Computed values

- K2PmPuTe4 [#10]: r2SCAN+rVV10 net magnetic moment excluding 4f moments 0.00 μB per formula unit
- ordered Zr0.75Ti0.25 [#59]: r²SCAN N_4d(EF) of Zr in states/(eV·Zr atom) 0.66, N_3d(EF) of Ti in states/(eV·Ti atom) 1.09
- HfV2F8 [#12]: r2SCAN+U per-atom electron population of the occupied Hf(5d) states 1.4, centroid of the occupied Hf 5d PDOS (E_VBM = 0) -7.56 eV, per-atom electron population of the occupied V(3d) states 3.4, centroid of the occupied V 3d PDOS (E_VBM = 0) -0.80 eV, per-atom electron population of the occupied F(2p) states 5.6, centroid of the occupied F 2p PDOS (E_VBM = 0) -6.40 eV
- CaPd2Ga [#194]: r²SCAN E_f -0.76 eV per atom